First-principles data

BiNO2F6 in Cmmm
functional: HSEsol
computed E_g (direct): 5.297 eV

CsCdP in P-6m2
functional: PET-OMat-S (machine-learned potential)
C44: 10.22 GPa
Poisson's ratio from the Hill-averaged bulk and shear moduli: 0.221
longitudinal sound speed in the polycrystalline material: 3.249 km/s
S-wave velocity of the polycrystalline material: 1.944 km/s
θ_D from elastic constants: 198.3 K

YGa2AlN4 in Pmm2
functional: DD-PBE0
computed E_g (direct): 3.385 eV

tetragonal Pt2Si
functional: MS-B86bl
electronic density of states near the Fermi level (within about 0.2 eV): 0.249 states/eV per atom
⟨v_F⟩: 10.44 10⁵ m/s
free-carrier plasma energy averaged over all directions: 7.226 eV
basal-plane Drude plasma energy ħω_p: 6.009 eV
Drude ħω_p (c-axis component): 9.190 eV
ρ × λ (directional average): 10.93 10⁻¹⁶ Ω m²